Calculated properties

compound  symmetry  case  method  remark  highest phonon wavenumber at q = 0 (without LO–TO splitting) [1/cm]
rhombohedral ZnCdGe₂O₆  R3  -  MACE-MPA-0 (machine-learned potential)  without LO-TO splitting  648
orthorhombic PbCdSeTe  Pmm2  using the CdHgSeTe cell parameters  PBE  without LO-TO splitting  197
orthorhombic AlIn₃Au₂  Cmmm  -  PET-OMat-S (machine-learned potential)  without LO-TO splitting  231
trigonal Ta₂ZrC₃  P3̄m1  -  r²SCAN  without LO-TO splitting  658